Simulation summary

second configuration of the (10-13) grain boundary in ruthenium
functional: LDA (CP2K, on a learned potential's structure)
specific GB resistivity γ: 0.5014 fΩ m²

Σ13(510) GB of Mo (2× cell, V_Mo at the tightly packed site)
functional: LDA (CP2K, on a learned potential's structure)
specific GB resistivity γ: 0.8237 fΩ m²

a Σ13(134) grain boundary in Mo with S for its roomy atom and S for its tight atom
functional: LDA (SIESTA, on a learned potential's structure, single-ζ)
specific GB resistivity γ: 1.113 fΩ m²

(10-13) grain boundary in Ru with S substituted at the small-volume site
functional: LDA (CP2K, on a learned potential's structure)
specific GB resistivity γ: 0.5418 fΩ m²

C-doped Mo Σ3(111) grain boundary (interstitial site 3)
functional: LDA (CP2K, on a learned potential's structure)
specific GB resistivity γ: 1.002 fΩ m²

model 2 of the Σ5(310) boundary in copper
functional: LDA (CP2K, unrelaxed, basis: double-ζ polarised, mesh ang: 28, transmission mesh ang: 130)
specific GB resistivity γ: 0.2042 fΩ m²